Formula & Case & Theory & Remark & Transition-state Bader charge of the reacting F atom [e] & Transition-state Bader charge of the reacting Nb atom [e] & Transition-state Bader charge of the reacting Cl atom [e] \\
\hline
amorphous AlOF & ligand transfer F* + NbCl5 → Cl* + NbFCl4, which hands Cl to a top Al atom (originally bonded to 4 F and 2 O), 1.39 nm² cell & r2SCAN+rVV10 & one site of one small amorphous model; the starting site has a lower form & -0.83 & 2.48 & -0.80 \\